r²SCAN with HSE06's shift run on non-crystalline Nb-Ge-Si-Ta-O (cation ratio Nb:Ge:Si:Ta = 36:27:21:16) (remark: a learned potential made the glass) finished: calculated optical band gap Eg from the Tauc plot = 4.61 eV, optical constant n at 633 nm = 1.845
r²SCAN with HSE06's shift run on non-crystalline Al22La11.9Hf8.5O37.5N20.2 (remark: a learned potential made the glass) finished: calculated optical band gap Eg from the Tauc plot = 3.94 eV, optical constant n at 633 nm = 2.107
r²SCAN+D3 run on non-crystalline Te-As-S-Ge-Sb (24 at.% As, 12.5 at.% S, 11.5 at.% Ge and 10 at.% Sb, balance Te) (remark: a learned potential made the glass) finished: formation energy per atom = 0.0149 eV/atom
r²SCAN with HSE06's shift run on non-crystalline Se-As-Ge (29 at.% As and 29 at.% Ge, balance Se) (remark: a learned potential made the glass) finished: optical constant n at 1550 nm = 3.184
r²SCAN+rVV10 run on amorphous Hf67Si18Bi15 oxide (remark: a learned potential made the glass) finished: ρ = 7.994 g cm⁻³, modulus of elasticity in tension = 107 GPa, average coordination number of the cations = 5.71, average distance between bonded atoms = 2.073 angstrom, formation energy per atom = -3.25 eV/atom
r²SCAN+rVV10 run on non-crystalline La-Si-O (cation ratio La:Si = 60:40) (remark: a learned potential made the glass) finished: ρ = 5.076 g cm⁻³, modulus of elasticity in tension = 71.8 GPa, average coordination number of the cations = 5.96, average distance between bonded atoms = 2.279 angstrom, formation energy per atom = -3.50 eV/atom
r²SCAN with HSE06's shift run on non-crystalline Hf-Al-Ti-O (cation ratio Hf:Al:Ti = 73:17:10) (remark: a learned potential made the glass) finished: calculated optical band gap Eg from the Tauc plot = 4.24 eV, optical constant n at 633 nm = 2.063
DFT-r2SCAN run on non-crystalline C-H-Si-O (28 at.% H, 27 at.% Si and 10 at.% O, balance C, ρ = 2.338 g/cm³) (remark: a learned potential made the glass) finished: zero-frequency dielectric constant = 6.85
r²SCAN with HSE06's shift run on non-crystalline Te-Se-Si (29 at.% Se and 9 at.% Si, balance Te) (remark: a learned potential made the glass; this method failed a lab check: Tauc gap, between like materials) finished: calculated optical band gap Eg from the Tauc plot = 0.683 eV
r²SCAN with HSE06's shift run on non-crystalline In-Ge-O (cation ratio In:Ge = 80:20) (remark: a learned potential made the glass) finished: optical constant n at 633 nm = 2.059
r²SCAN+rVV10 run on amorphous Sn53In35Zn12 oxide (remark: a learned potential made the glass) finished: ρ = 6.674 g cm⁻³, modulus of elasticity in tension = 120 GPa, average coordination number of the cations = 5.66, average distance between bonded atoms = 2.097 angstrom, formation energy per atom = -1.75 eV/atom
r²SCAN+rVV10 run on amorphous Si94H6 at 2.215 g/cm³ (remark: a learned potential made the glass) finished: modulus of elasticity in tension = 108 GPa, average distance between bonded atoms = 2.361 angstrom, formation energy per atom = 0.263 eV/atom, hydrostatic pressure P = -0.50 GPa